Simulation summary

We ran r2SCAN+rVV10 on one niobium adatom on unsupported graphene with a 555–777 reconstructed divacancy (adsorbed state, relaxed) and found that its q_Bader(Nb) is 1.29 e, its atomic moment of niobium by Hirshfeld analysis is 1.40 μ_B, its spin moment of the whole cell (N↑ − N↓) is 1 μ_B and its shortest niobium–carbon distance is 2.24 Å.
We ran r2SCAN on a substitutional Nb impurity at the W site (Nb_{W}) in WSi2 (tungsten silicide) in I4/mmm, tetragonal and found that its Nb Bader charge is 0.76 e, its Nb site moment, m(Nb) is 0 μ_B, its relaxation volume is 3.0 Å³, its closest Nb-Si contact is 2.62 Å and its closest Nb-W contact is 3.23 Å.
We ran r2SCAN on a substitutional Nb impurity at the Ti site (Nb_{Ti}) in TiSi (titanium monosilicide) in Pnma, orthorhombic and found that its Nb Bader charge is 0.86 e, its Nb site moment, m(Nb) is 0 μ_B, its relaxation volume is 1.1 Å³, its closest Nb-Si contact is 2.58 Å and its closest Nb-Ti contact is 3.18 Å.
We ran r2SCAN on r2SCAN+rVV10 geometries on a Nb atom (in F3Nb; bonded to 3 F, and to 3 O of the surface) of the adsorbed product of the step O-H* + O-NbF4* → (O)2NbF3* + HF (earlier: NbF5 monomer binds at O-H and loses F as HF) on amorphous SiO2 with 4.1 OH per nm² (coverage 0.69 per nm²) (remark: one small patch, and a learned potential made the glass; the surface is metastable, as it has a lower form; the product may have lower forms) and found that its ground-state QTAIM charge of Nb is 2.98 e.